B<sub>2</sub>PN in I-42d was studied in RPA@r2SCAN, where its formation energy equals -0.49 eV per atom. Within LAK, NaBeP in P4/nmm is found to have a formation energy of -0.54 eV per atom. Within DFT (LDA), MoTa3Nb2C3 in P3m1 is found to have a formation energy of -0.55 eV per atom. CsRbSrSe<sub>2</sub>O<sub>8</sub> in R3m was studied in DFT-r2SCAN, where its formation energy equals -1.69 eV per atom. Within DFT-PBEsol, BaAl<sub>2</sub>Te<sub>4</sub> in I422 is found to have a formation energy of -0.86 eV per atom. Within DFT (LDA), ordered In<sub>0.8</sub>Ga<sub>0.2</sub>P<sub>0.2</sub>As<sub>0.8</sub> in Imm2 (remark: doubtful: it includes the strain energy of another functional's geometry) is found to have a formation energy of -0.21 eV per atom. BaNbCuAs<sub>2</sub> in I-4m2 was studied in MACE-MPA-0 (machine-learned potential), where its formation energy equals -0.64 eV per atom. Hf4ZnGaC2 in P-6m2 was studied in WC, where its formation energy equals -0.72 eV per atom. Within DFT-PBEsol, BeZn<sub>2</sub>S<sub>2</sub>Se in I-4m2 is found to have a formation energy of -0.82 eV per atom. CdSbP in C2 was studied in DFT-r2SCAN, where its formation energy equals -0.07 eV per atom. Within WC, Zr<sub>4</sub>C<sub>3</sub>P in Pm-3m is found to have a formation energy of -0.92 eV per atom. TaHfMoRh in P4mm was studied in SCAN, where its formation energy equals -0.52 eV per atom. SnPtS<sub>2</sub>Se<sub>2</sub> in C2/m was studied in HSE06+D3(BJ), where its formation energy equals -0.48 eV per atom. Within DFT-r2SCAN, Cs<sub>4</sub>HCl<sub>2</sub>Br in P2/m is found to have a formation energy of -1.70 eV per atom. Within DFT-PBEsol, Sr<sub>3</sub>AlO in Pm-3m is found to have a formation energy of -1.18 eV per atom. Within RPA@r2SCAN, Al<sub>3</sub>Ge in Pm-3m is found to have a formation energy of 0.15 eV per atom. Rh<sub>3</sub>Al in P6<sub>3</sub>/mmc was studied in DFT (LDA), where its formation energy equals -0.46 eV per atom. Within DFT (LDA), Sn<sub>3</sub>P<sub>4</sub> in P-43m is found to have a formation energy of 0.07 eV per atom. Within RPA@r2SCAN, CsLaSSe in R3m is found to have a formation energy of -2.10 eV per atom. Within SOGGA, Nb3B2 in P4/mbm is found to have a formation energy of -0.74 eV per atom. WRu<sub>3</sub> in P6<sub>3</sub>/mmc was studied in TM (remark: doubtful: it includes the strain energy of another functional's geometry), where its formation energy equals -0.05 eV per atom. Ge<sub>3</sub>Bi<sub>2</sub>S<sub>6</sub> in R3m was studied in DFT-HSE06 (remark: doubtful: it includes the strain energy of another functional's geometry), where its formation energy equals -0.17 eV per atom. Within PET-MAD-S 1.6 (machine-learned potential), Fr<sub>2</sub>ZnF<sub>5</sub> in P4/mmm is found to have a formation energy of -2.65 eV per atom. BaSr2Hf3O9 in P4/mmm was studied in mBEEF (remark: doubtful: it includes the strain energy of another functional's geometry), where its formation energy equals -3.67 eV per atom.